Computed values

[LDA] CdSiN2 (R-3m): computed E_gap = 0.00 eV
[PET-OMat-S+D3(BJ) (machine-learned potential)] HfZrTiS6 (P3m1), -1.5% uniaxial strain along [11-20] (remark: without LO-TO splitting): highest phonon wavenumber at q = 0 (without LO–TO splitting) = 365 1/cm
[PBEsol0] SrPdO3 (C2/m), on the lattice of BaPdO3: computed E_gap = 3.75 eV
[r2SCAN] CoNiSn4 (P4/mmm): phonon-limited in-plane resistivity ρ_ab at 300 K = 9.072 μΩ-cm, ρ_c (phonon-limited, 300 K) = 10.37 μΩ-cm, λ_e-ph = 0.198, electron mean free path λ (300 K) = 19.32 nm
[LDA] Hg3SeTe2 (Imm2): computed E_gap = 0.00 eV
[PBEsol] AuCrS2 (R-3m): maximum spin magnetic moment on a single atom = 2.671 Bohr magnetons
[PBEsol] SrMg4SO4 (C2/m) (remark: doubtful: the cell and its end members may not have kept one structure): excess enthalpy over a mechanical mixture of C2/m SrMg4S5 and C2/m SrMg4O5 = 91.19 meV/atom
[PBEsol] BaRh2Mg3 (P6/mmm): C33 = 103.2 GPa, C44 = 41.55 GPa, isotropic Poisson ratio (VRH) = 0.318, polycrystalline P-wave velocity = 4.242 km s⁻¹, polycrystalline transverse sound velocity = 2.190 km s⁻¹, Θ_D (elastic) = 262.4 K
[vdW-DF3-opt2] CdZn2S3 (Imm2): E_f = -0.84 eV atom⁻¹
[r2SCAN] FrInO2 (I-42d), -1% uniaxial strain along [100]: cell volume per atom = 21.9 Å³/atom
[HSE06] KYS2 (R-3m), +2% biaxial strain in the (11-20) plane, other dimensions held: lowest zone-centre optic mode frequency (negative when imaginary) = 89.11 1/cm
[PET-OMat-S (machine-learned potential)] PdCu2 (C2/m), at 2 GPa (remark: without LO-TO splitting): highest phonon wavenumber at q = 0 (without LO–TO splitting) = 241 1/cm